Simulation summary

At the derived from G₀W₀@r2SCAN level, InAl4Sb5 (indium aluminum antimonide) (Imm2, no. 44) shows a calculated G0W0 bandgap mismatch relative to a target of 0.95 eV of 0.74 eV.